DFT results

r²SCAN predicts that tetragonal La2OSc2 (P4/mmm, no. 123) has a ρλ along the worst axis of 18.2 ×10⁻¹⁶ Ω m². r²SCAN gives monoclinic Se4Ta3 (C2/m, no. 12) a ρλ along the worst axis of 55.5 ×10⁻¹⁶ Ω m². r²SCAN gives tetragonal Al5MnZr (P4/mmm, no. 123) a ρλ along the worst axis of 39.6 ×10⁻¹⁶ Ω m². r²SCAN gives rhombohedral Al3Pd4Zn (R-3m, no. 166) a ρλ along the worst axis of 10.0 ×10⁻¹⁶ Ω m². r²SCAN gives Li4Pd3 (I4/mmm) a ρλ along the worst axis of 16.9 ×10⁻¹⁶ Ω m². r²SCAN gives orthorhombic Al2Pt3Rh (Pmc21, no. 26) a ρλ along the worst axis of 25.2 ×10⁻¹⁶ Ω m². r²SCAN predicts that Zr3CuAl3Ge2 (P-62m) has a ρλ along the worst axis of 101 ×10⁻¹⁶ Ω m². r²SCAN gives tetragonal HfSi4Zr5 (P4/m, no. 83) a ρλ along the worst axis of 17.3 ×10⁻¹⁶ Ω m². r²SCAN predicts that Y3Pd2Al4 (C2/m) has a ρλ along the worst axis of 43.8 ×10⁻¹⁶ Ω m². r²SCAN+rVV10 gives monoclinic La6P5Te (C2/m, no. 12) a ρλ along the worst axis of 43.8 ×10⁻¹⁶ Ω m². r²SCAN gives Rh2ZnGa (Pmma) a ρλ along the worst axis of 14.0 ×10⁻¹⁶ Ω m². r²SCAN predicts that orthorhombic AuCu2Ga (Pmmn, no. 59) has a ρλ along the worst axis of 10.5 ×10⁻¹⁶ Ω m². r²SCAN+U gives monoclinic NbO8Ti3 (P2/m, no. 10) a ρλ along the worst axis of 61.0 ×10⁻¹⁶ Ω m² and a degree of transport spin polarisation of 44 %. r²SCAN predicts that tetragonal GaPd6W (P4/mmm, no. 123) has a ρλ along the worst axis of 32.1 ×10⁻¹⁶ Ω m² and a degree of transport spin polarisation of 30 %. r²SCAN predicts that rhombohedral Rh6V7 (R-3m, no. 166) has a ρλ along the worst axis of 25.2 ×10⁻¹⁶ Ω m². r²SCAN+rVV10 predicts that monoclinic Cl12NaPu5 (C2/m, no. 12) has a ρλ along the worst axis of 347 ×10⁻¹⁶ Ω m² and a degree of transport spin polarisation of 100 %. r²SCAN gives tetragonal In3Mg12Pt (P4/mmm, no. 123) a ρλ along the worst axis of 13.9 ×10⁻¹⁶ Ω m². r²SCAN+U+rVV10 gives Mn2AuBr8 (C2/m) a ρλ along the worst axis of 733 ×10⁻¹⁶ Ω m² and a degree of transport spin polarisation of 100 %. r²SCAN gives hexagonal Au2Ga3Sc3 (P-62m, no. 189) a ρλ along the worst axis of 24.2 ×10⁻¹⁶ Ω m². r²SCAN gives MoCr2MnB4 (Pmm2) a ρλ along the worst axis of 32.3 ×10⁻¹⁶ Ω m². r²SCAN gives monoclinic Ba2In3Sn2 (C2/m, no. 12) a ρλ along the worst axis of 78.3 ×10⁻¹⁶ Ω m². r²SCAN gives tetragonal AuPt3Sb4Sr2 (P-4m2, no. 115) a ρλ along the worst axis of 31.8 ×10⁻¹⁶ Ω m². r²SCAN predicts that monoclinic Hf2Mg3N6Nb (C2/m, no. 12) has a ρλ along the worst axis of 48.8 ×10⁻¹⁶ Ω m². r²SCAN gives tetragonal CCaNiRh2 (P4/mmm, no. 123) a ρλ along the worst axis of 60.8 ×10⁻¹⁶ Ω m².